DFT results

Compound	Symmetry	Case	Functional	(S²σ/τ)_max at T = 300 K [×10¹⁰ W/(m K² s)]	(S²σ/τ)_max at T = 600 K [×10¹⁰ W/(m K² s)]	(S²σ/τ)_max at T = 900 K [×10¹⁰ W/(m K² s)]
triclinic Mg₄ZrN₄	P-1, #2	electron carriers	HSE06 + SOC	2.6	7.1	13